First-principles data

[r2SCAN+rVV10] ZrO2 (110) [Fm-3m]/KBr (100) [Fm-3m] stack: work of separation = 0.409 J/m², shortest distance across the interface = 2.68 Å, interfacial dipole = 0.361 eV
[r2SCAN+rVV10] Pd (111) on a NaF (001) substrate (remark: this method failed a lab check: a work of adhesion's change between two substrates): work of separation = 0.500 J/m², interfacial work of adhesion (bounded above by 2γ of the metal) = 0.498 J/m², contact angle = 137 °
[r2SCAN+rVV10] P63/mmc MoS2(0001) on F-43m AlSb(111)B: work of separation = 0.352 J/m², shortest distance across the interface = 2.42 Å, interfacial dipole = 0.247 eV
[r2SCAN+rVV10] K2SnCl6 (110) [Fm-3m]/InGaP2 (100) [P-4m2] [zincblende (110)] stack: work of separation = 0.164 J/m², shortest distance across the interface = 2.95 Å, interfacial dipole = -0.629 eV